Computed values

With LDA, we obtain for Ca2CoO3 (P-3m1) (on the lattice of Ca2MnO3) a magnetic moment of 0.50 μ_B/atom. With HISS, we obtain for Ni<sub>3</sub>Pt (No. 166) (+3% shear deformation between [1-100] and [0001]) (remark: doubtful: the cell isn't fully relaxed) a magnetic moment of 0.83 μ_B/atom. Experiment gives unstrained Ni0.75Pt0.25 (alloy) a saturation moment per atom of 0.44 μB.